Calculated properties

According to r2SCAN, triclinic sodium orthotitanate (Na4TiO4) (space group P-1, triclinic) has a rms displacement along one axis at 0 K (Na) of 0.064 Å, a rms displacement along one axis at 0 K (Ti) of 0.040 Å and a rms displacement along one axis at 0 K (O) of 0.063 Å.

According to r2SCAN, monoclinic strontium copper sulfide Sr2Cu2S3 (space group C2/m, monoclinic) has a rms displacement along one axis at 0 K (Sr) of 0.043 Å, a rms displacement along one axis at 0 K (Cu) of 0.053 Å and a rms displacement along one axis at 0 K (S) of 0.053 Å.

According to r2SCAN, hexagonal chromium aluminum carbide Cr3AlC2 (space group P6_3/mmc, hexagonal) has a rms displacement along one axis at 0 K (Cr) of 0.039 Å, a rms displacement along one axis at 0 K (Al) of 0.053 Å and a rms displacement along one axis at 0 K (C) of 0.052 Å.

According to r2SCAN, NiZnSb (space group F-43m) has a rms displacement along one axis at 0 K (Ni) of 0.044 Å, a rms displacement along one axis at 0 K (Zn) of 0.047 Å and a rms displacement along one axis at 0 K (Sb) of 0.035 Å.

According to r2SCAN, monoclinic potassium pyrosulfate (K2S2O7) (space group C2/c, monoclinic) has a rms displacement along one axis at 0 K (K) of 0.065 Å, a rms displacement along one axis at 0 K (S) of 0.050 Å and a rms displacement along one axis at 0 K (O) of 0.071 Å.

According to r2SCAN, cubic intermetallic TiMnIrSn (space group F-43m, cubic) has a rms displacement along one axis at 0 K (Ti) of 0.043 Å, a rms displacement along one axis at 0 K (Mn) of 0.047 Å, a rms displacement along one axis at 0 K (Ir) of 0.034 Å and a rms displacement along one axis at 0 K (Sn) of 0.036 Å.

At the r2SCAN level, orthorhombic magnesium manganese hafnium selenide MgMnHfSe4 (space group Imma, orthorhombic) shows a rms displacement along one axis at 0 K (Mg) of 0.060 Å, a rms displacement along one axis at 0 K (Mn) of 0.056 Å, a rms displacement along one axis at 0 K (Hf) of 0.037 Å and a rms displacement along one axis at 0 K (Se) of 0.044 Å.

At the r2SCAN level, monoclinic BaUO2(PO4)F (space group P2_1/c, monoclinic) shows a rms displacement along one axis at 0 K (Ba) of 0.042 Å, a rms displacement along one axis at 0 K (U) of 0.029 Å, a rms displacement along one axis at 0 K (P) of 0.042 Å, a rms displacement along one axis at 0 K (O) of 0.064 Å and a rms displacement along one axis at 0 K (F) of 0.065 Å.

At the r2SCAN level, tetragonal copper zinc manganese sulfide Cu2ZnMnS4 (space group I-42m, tetragonal) shows a rms displacement along one axis at 0 K (Cu) of 0.051 Å, a rms displacement along one axis at 0 K (Zn) of 0.050 Å, a rms displacement along one axis at 0 K (Mn) of 0.048 Å and a rms displacement along one axis at 0 K (S) of 0.053 Å.

According to r2SCAN, monoclinic intermetallic PtIn (space group C2/m, monoclinic) has a rms displacement along one axis at 0 K (Pt) of 0.033 Å and a rms displacement along one axis at 0 K (In) of 0.037 Å.

At the r2SCAN level, tetragonal nickel aluminum sulfide NiAl2S4 (space group P4_122, tetragonal) shows a rms displacement along one axis at 0 K (Ni) of 0.044 Å, a rms displacement along one axis at 0 K (Al) of 0.050 Å and a rms displacement along one axis at 0 K (S) of 0.048 Å.

At the r2SCAN level, Ca2Sn3O8 (space group P63mc) shows a rms displacement along one axis at 0 K (Ca) of 0.047 Å, a rms displacement along one axis at 0 K (Sn) of 0.032 Å and a rms displacement along one axis at 0 K (O) of 0.055 Å.

According to r2SCAN, Ge7Si9 (space group Pm) has a rms displacement along one axis at 0 K (Ge) of 0.040 Å and a rms displacement along one axis at 0 K (Si) of 0.048 Å.

According to r2SCAN, trigonal barium strontium oxide Ba2SrO3 (space group P-3m1, trigonal) has a rms displacement along one axis at 0 K (Ba) of 0.038 Å, a rms displacement along one axis at 0 K (Sr) of 0.041 Å and a rms displacement along one axis at 0 K (O) of 0.069 Å.

According to r2SCAN, 24R-SiC (space group R3m) has a rms displacement along one axis at 0 K (Si) of 0.039 Å and a rms displacement along one axis at 0 K (C) of 0.047 Å.

At the r2SCAN+rVV10 level, Mg3BiSb (space group P3m1) shows a rms displacement along one axis at 0 K (Mg) of 0.067 Å, a rms displacement along one axis at 0 K (Bi) of 0.039 Å and a rms displacement along one axis at 0 K (Sb) of 0.043 Å.

At the r2SCAN+U+rVV10 level, tetragonal cesium copper manganese chloride Cs2CuMnCl6 (space group P4/nmm, tetragonal) shows a rms displacement along one axis at 0 K (Cs) of 0.046 Å, a rms displacement along one axis at 0 K (Cu) of 0.053 Å, a rms displacement along one axis at 0 K (Mn) of 0.051 Å and a rms displacement along one axis at 0 K (Cl) of 0.062 Å.

At the r2SCAN+U level, NaFeO2 (space group P41212) shows a rms displacement along one axis at 0 K (Na) of 0.069 Å, a rms displacement along one axis at 0 K (Fe) of 0.042 Å and a rms displacement along one axis at 0 K (O) of 0.062 Å.

According to r2SCAN+U, tetragonal FeVSbO6 (space group P4_2nm, tetragonal) has a rms displacement along one axis at 0 K (Fe) of 0.038 Å, a rms displacement along one axis at 0 K (V) of 0.037 Å, a rms displacement along one axis at 0 K (Sb) of 0.028 Å and a rms displacement along one axis at 0 K (O) of 0.052 Å.

According to r2SCAN+U, tetragonal zinc manganese oxide Zn2MnO4 (space group P4_322, tetragonal) has a rms displacement along one axis at 0 K (Zn) of 0.041 Å, a rms displacement along one axis at 0 K (Mn) of 0.034 Å and a rms displacement along one axis at 0 K (O) of 0.052 Å.

At the r2SCAN level, monoclinic Cu2In2SiS6 (space group Cc, monoclinic) shows a rms displacement along one axis at 0 K (Cu) of 0.059 Å, a rms displacement along one axis at 0 K (In) of 0.043 Å, a rms displacement along one axis at 0 K (Si) of 0.047 Å and a rms displacement along one axis at 0 K (S) of 0.053 Å.

At the r2SCAN level, orthorhombic intermetallic VCr2Ga (space group Ama2, orthorhombic) shows a rms displacement along one axis at 0 K (V) of 0.042 Å, a rms displacement along one axis at 0 K (Cr) of 0.042 Å and a rms displacement along one axis at 0 K (Ga) of 0.039 Å.

According to r2SCAN, B19 MoRh has a rms displacement along one axis at 0 K (Mo) of 0.033 Å and a rms displacement along one axis at 0 K (Rh) of 0.031 Å.

According to r2SCAN, Na2ZnS2 (space group Ibam) has a rms displacement along one axis at 0 K (Na) of 0.077 Å, a rms displacement along one axis at 0 K (Zn) of 0.049 Å and a rms displacement along one axis at 0 K (S) of 0.058 Å.

At the r2SCAN level, TbB3O6 (space group Pbcn) shows a rms displacement along one axis at 0 K (Tb) of 0.031 Å, a rms displacement along one axis at 0 K (B) of 0.050 Å and a rms displacement along one axis at 0 K (O) of 0.055 Å.

At the r2SCAN+rVV10 level, KSbCl6 (space group C2/c) shows a rms displacement along one axis at 0 K (K) of 0.071 Å, a rms displacement along one axis at 0 K (Sb) of 0.045 Å and a rms displacement along one axis at 0 K (Cl) of 0.070 Å.

According to r2SCAN, cubic cesium heptafluorotungstate(VI) (CsWF7) (space group Pa-3, cubic) has a rms displacement along one axis at 0 K (Cs) of 0.051 Å, a rms displacement along one axis at 0 K (W) of 0.041 Å and a rms displacement along one axis at 0 K (F) of 0.078 Å.

According to r2SCAN, half-Heusler MgCuSb has a rms displacement along one axis at 0 K (Mg) of 0.061 Å, a rms displacement along one axis at 0 K (Cu) of 0.046 Å and a rms displacement along one axis at 0 K (Sb) of 0.036 Å.

At the r2SCAN level, monoclinic Bi2TeO6 (space group P2_1/c, monoclinic) shows a rms displacement along one axis at 0 K (Bi) of 0.034 Å, a rms displacement along one axis at 0 K (Te) of 0.032 Å and a rms displacement along one axis at 0 K (O) of 0.059 Å.

At the r2SCAN level, cubic intermetallic V3Sn (space group Pm-3n, cubic) shows a rms displacement along one axis at 0 K (V) of 0.042 Å and a rms displacement along one axis at 0 K (Sn) of 0.033 Å.

According to r2SCAN+rVV10, pyrite-type magnesium ditelluride has a rms displacement along one axis at 0 K (Mg) of 0.063 Å and a rms displacement along one axis at 0 K (Te) of 0.040 Å.

At the r2SCAN+rVV10 level, SrYCuTe2Se (space group Cmcm) shows a rms displacement along one axis at 0 K (Sr) of 0.047 Å, a rms displacement along one axis at 0 K (Y) of 0.041 Å, a rms displacement along one axis at 0 K (Cu) of 0.055 Å, a rms displacement along one axis at 0 K (Te) of 0.039 Å and a rms displacement along one axis at 0 K (Se) of 0.042 Å.